Crystal & Space group & Case & Functional & Result \\
\hline
PoBiBr & P3m1 & sheet, 1 layer & r²SCAN+D3(BJ) & average nearest-neighbor distance 3.090 angstrom; thickness excluding van der Waals radii 3.615 angstrom; length of lattice vector a 4.350 angstrom \\
Hf2ZrTiSe8 & P2 & sheet, 1 layer & r²SCAN+D3(BJ) & average nearest-neighbor distance 2.615 angstrom; thickness excluding van der Waals radii 3.154 angstrom; length of lattice vector a 6.434 angstrom; b-axis length 7.437 angstrom \\
δ-platinum dibismuthide (110) surface & - & thickness t = 8.6 Å & r2SCAN & average nearest-neighbor distance 2.755 angstrom; film thickness measured between the outermost atomic centers 7.852 angstrom; minimum distance between any two atoms 2.700 angstrom \\
Ba4ZnO (001) surface & No. 63 & thickness t = 10.7 Å & r2SCAN & average nearest-neighbor distance 2.647 angstrom; film thickness measured between the outermost atomic centers 9.529 angstrom; minimum distance between any two atoms 2.369 angstrom \\
MoIr2Al (110) surface & No. 123 & thickness t = 4.0 Å & r2SCAN & average nearest-neighbor distance 2.565 angstrom; film thickness measured between the outermost atomic centers 2.306 angstrom; minimum distance between any two atoms 2.562 angstrom \\
Ta5Mo & P4/mmm & (110) surface, 4.6 Å film & r2SCAN & average nearest-neighbor distance 2.653 angstrom; film thickness measured between the outermost atomic centers 2.276 angstrom; minimum distance between any two atoms 2.608 angstrom \\
RbSb & P21/c & (010) surface, 14.3 Å film & r2SCAN & average nearest-neighbor distance 3.256 angstrom; film thickness measured between the outermost atomic centers 13.32 angstrom; minimum distance between any two atoms 2.743 angstrom \\
Sc3Mo4 (001) surface & No. 139 & thickness t = 12.6 Å & r2SCAN & average nearest-neighbor distance 2.749 angstrom; film thickness measured between the outermost atomic centers 9.957 angstrom; minimum distance between any two atoms 2.651 angstrom \\